Computed values

tetragonal Y3Cu2O6 (I4/mmm) by DFT (r2SCAN) => minimum plasma energy over polarizations 0.01 eV, principal plasma energy ratio ħω_p,mid/ħω_p,max 1, solar-weighted absorptance of a planar surface 68 %, light transmittance τv of a layer of thickness 10 nm under daylight illumination 94 %, quasi-static Q_LSPR (−ε1/ε2) at 633 nm 0.00, reflectance at 633 nm 7 %